{"compound": "tetragonal CrFe2GaC", "space_group": "P4/mmm, #123", "system": "V_C^{0} defect, 30-atom supercell, elemental reference states", "method": "PET-OMat-S (machine-learned potential)", "E_f [eV]": 0.6}
{"compound": "monoclinic In2Al2Te5S", "space_group": "Cm, #8", "method": "MACE-MPA-0+D3(BJ) (machine-learned potential)", "ΔHf [eV per atom]": -0.4}
{"compound": "MgHgZn2Te4", "space_group": "I-4", "method": "DFT-HSE06", "cell length a [Å]": 6.345, "unit-cell edge length c [Å]": 12.57, "density [g/cc]": 5.681, "mean NN distance [Å]": 2.704, "average nearest-neighbor distance around Te (CN = 4) [Å]": 2.741}
{"compound": "MgAs2", "system": "thin film exposing the (001) face, ≈8 Å thick, As → Bi substitution at the outermost As sites", "method": "DFT-r2SCAN", "conduction band minimum below the vacuum level [eV]": 3.2}
{"compound": "monoclinic NiCu2Sn4", "space_group": "C2/m, #12", "system": "(010) slab, 10.3 Å thick", "method": "vdW-DF2", "remark": "doubtful: it includes the strain energy of another functional's geometry", "surface energy per unit area [J m⁻²]": 0.5}
{"compound": "monoclinic Sr3Ga2As4", "space_group": "C2/c, #15", "system": "V_Ga^{0} defect, 36-atom supercell, elemental reference states", "method": "DFT-PBEsol", "E_f [eV]": 2.7}
{"compound": "tetragonal Fe3O4 (iron(II,III) oxide)", "space_group": "I4_1/amd, #141", "system": "Li_Fe defect (4-fold site), 1 out of 12", "method": "DFT-PBEsol", "near-Fermi-level density of states (DOS, window half-width ≈ 0.4 eV) [states/eV per atom]": 0.772, "spin polarisation of the electronic states near the Fermi level [%]": -95.18, "net spin magnetic moment per cell [Bohr magnetons]": 21, "largest on-site spin moment [Bohr magnetons]": 3.197}
{"compound": "tetragonal Y4CNO2", "space_group": "I4/mmm, #139", "system": "N_C^{0} defect, 32-atom supercell, elemental reference states", "method": "DFT-PBEsol", "E_f [eV]": -2.6}
{"compound": "tetragonal Ti2MoN3", "space_group": "P4/mmm, #123", "method": "TM", "remark": "doubtful: it includes the strain energy of another functional's geometry", "enthalpy of mixing ΔH_mix from the Pm-3m end members MoN and TiN [meV atom⁻¹]": -15.19}
{"compound": "Hf2Ti6C5", "space_group": "Cm", "method": "HISS", "near-Fermi-level density of states (DOS, window half-width ≈ 0.4 eV) [states/eV per atom]": 0.334}
{"compound": "tetragonal Ni2GeO4 (nickel germanate)", "space_group": "I4_1/amd, #141", "system": "In_Ge defect, 1 out of 4", "method": "DFT-r2SCAN", "computed largest spacing between adjacent energy levels near the Fermi level [eV]": 1.502, "computed HOMO-LUMO gap [eV]": 0.000}
{"compound": "cubic Co3CdN", "space_group": "Pm-3m, #221", "system": "O_N defect, with 25% oxygen", "method": "optB88-vdW", "near-Fermi-level density of states (DOS, window half-width ≈ 0.4 eV) [states/eV per atom]": 1.003, "spin polarisation of the electronic states near the Fermi level [%]": -46.59, "net spin magnetic moment per cell [Bohr magnetons]": 12.44, "largest on-site spin moment [Bohr magnetons]": 1.085}